First-principles data

With r2SCAN meta-GGA, we obtain for monoclinic AgAl₄Ga (space group P2/c) a hyperbolic window width of 0.00 eV and a mean ε2 over 800–2500 nm (interband only, no Drude term) of 94.
With r2SCAN meta-GGA, we obtain for tetragonal CaCu₈Zn₄ (space group I4/mmm) a hyperbolic window width of 0.00 eV and a mean ε2 over 800–2500 nm (interband only, no Drude term) of 48.
With r2SCAN meta-GGA, we obtain for Ca2Cu4ZnGe3 (space group P-4m2) a hyperbolic window width of 0.00 eV and a mean ε2 over 800–2500 nm (interband only, no Drude term) of 31.
With r2SCAN meta-GGA, we obtain for rhombohedral Ba₃CaMg₈ (space group R3m) a hyperbolic window width of 0.00 eV and a mean ε2 over 800–2500 nm (interband only, no Drude term) of 42.
With r2SCAN meta-GGA, we obtain for tetragonal As₄Ca₂Cu₃Pd (space group P4̄m2) a hyperbolic window width of 0.08 eV and a mean ε2 over 800–2500 nm (interband only, no Drude term) of 32.
Calculations on tetragonal InMg₅Pt (space group P4/mmm) with r2SCAN meta-GGA yield a hyperbolic window width of 0.00 eV and a mean ε2 over 800–2500 nm (interband only, no Drude term) of 36.
With r2SCAN meta-GGA, we obtain for SrCaPt2Ga2 (space group P-3m1) a hyperbolic window width of 0.58 eV and a mean ε2 over 800–2500 nm (interband only, no Drude term) of 18.
Calculations on orthorhombic Al₃PtSr (space group Pnma) with r2SCAN meta-GGA yield a hyperbolic window width of 0.00 eV and a mean ε2 over 800–2500 nm (interband only, no Drude term) of 33.